{"compound": "orthorhombic CSi4", "space_group": "Imm2, orthorhombic", "system": "+4.5% biaxial strain in the (001) plane, other dimensions held", "method": "MEAM (force field)", "strain energy [meV per atom]": 50.17, "mean in-plane normal stress in the tension-positive convention [GPa]": 10.21}
{"compound": "tetragonal Nb2Co2GaBi", "space_group": "I-42d, tetragonal", "method": "HSE12s", "minimum optical phonon frequency ω_min at the Γ point (imaginary modes negative) [cm-1]": 84.57}
{"compound": "Mg6ZnGa2", "space_group": "P-62m", "method": "DFT-PBEsol", "K_0 [GPa]": 48}
{"compound": "trigonal TiP2O6F2", "space_group": "P-3, trigonal", "method": "vdW-DF-C09", "calculated band gap [eV]": 3.2}